PdNiCuSn (Pmmm), +1.2% shear strain between [001] and [010] by MACE-MPA-0 (machine-learned potential) -> total energy per atom referenced to zero strain 0.380 meV per atom, stress in shear 0.697 GPa
AlNbO4 (P21212), +0.5% biaxial strain in the (100) plane by vdW-DF-cx -> total energy per atom referenced to zero strain 0.537 meV per atom, mean in-plane stress (negative in compression) 1.671 GPa
delta′-niobium(III) nitride (P6_3/mmc), -1.5% uniaxial strain parallel to [11-20] by PET-OMat-S (machine-learned potential) -> total energy per atom referenced to zero strain 3.328 meV per atom, uniaxial normal stress (compression negative) -6.644 GPa
tetragonal ScNb4Fe5 (P4/mmm), -1.2% uniaxial strain parallel to [100] by SevenNet-l3i5 (machine-learned potential) -> total energy per atom referenced to zero strain 0.763 meV per atom, uniaxial normal stress (compression negative) -1.388 GPa